* CH3C(CH3)NH adsorbed on Mo(321): detailed balance with unit sticking on optB88-vdW//rev-vdW-DF2 (remark: the same calculation in rev-vdW-DF2 missed its lab check on binding energies) log10 of the desorption rate constant in s⁻¹ (200 °C) -6.9, log10 of the desorption rate constant in s⁻¹ (300 °C) -2.6, log10 of the desorption rate constant in s⁻¹ (400 °C) 0.3